First-principles data

According to r²SCAN, Rb2Cd2O3 [P21/c] has a mean atomic volume of 19.4 Å³ per atom.

At the r2SCAN shifted to the HSE06 gap level, Sr₂TeO₅ [Cmcm, orthorhombic] shows an E_onset (direct absorption, α = 1/μm) of 4.91 eV, a calculated onset energy in excess of the band gap Eg of 0.96 eV, an E_onset (direct absorption, α = 10/μm) of 5.17 eV, a direct contribution to the absorption coefficient at 589 nm of 0.00 per μm and an ideal solar cell efficiency for a 0.5 μm thick absorber with direct absorption only of 0.0 %.

At the r2SCAN+rVV10 level, Tl2AgNbS4 [Fddd] shows a minimum niobium–sulfur bond distance d_min of 2.29 Å, a minimum silver–sulfur bond distance d_min of 2.55 Å and a minimum thallium–sulfur bond distance d_min of 3.18 Å.

According to r2SCAN+U, Ba4YFe3O12 [P-1] has a minimum iron–oxygen bond distance d_min of 1.80 Å, a minimum yttrium–oxygen bond distance d_min of 2.19 Å and a minimum barium–oxygen bond distance d_min of 2.71 Å.

According to r²SCAN, Ta₅Mn₄Rh [P4/mmm, tetragonal] has an intensity reflection coefficient at 450 nm of 56 %, an intensity reflection coefficient at 550 nm of 57 %, an intensity reflection coefficient at 633 nm of 57 % and an intensity reflection coefficient at 650 nm of 56 %.

At the r2SCAN+rVV10 level, In₄SbTe₃ [I4/mmm, tetragonal] shows an In 5s projected DOS at the Fermi level (states/eV per In atom) of 0.22, an In 5p projected DOS at the Fermi level (states/eV per In atom) of 0.16, a Sb 5s projected DOS at the Fermi level (states/eV per Sb atom) of 0.024, a Sb 5p projected DOS at the Fermi level (states/eV per Sb atom) of 0.25, a Te 5s projected DOS at the Fermi level (states/eV per Te atom) of 0.019 and a Te 5p projected DOS at the Fermi level (states/eV per Te atom) of 0.24.

At the r²SCAN level, Mn₄GeSe₈ [R3̄m, rhombohedral] shows a Mn 3d orbital occupancy per atom of 5.3, an occupied Mn 3d band centre relative to EF of -3.62 eV, a Ge 4s orbital occupancy per atom of 1.8, an occupied Ge 4s band centre relative to EF of -7.40 eV, a Ge 4p orbital occupancy per atom of 2.0 and a Se 4p orbital occupancy per atom of 4.6.

At the r²SCAN level, Zr₂In [C2/m, monoclinic] shows a Zr 4d projected DOS at the Fermi level (states/eV per Zr atom) of 0.60, an In 5s projected DOS at the Fermi level (states/eV per In atom) of 0.020 and an In 5p projected DOS at the Fermi level (states/eV per In atom) of 0.24.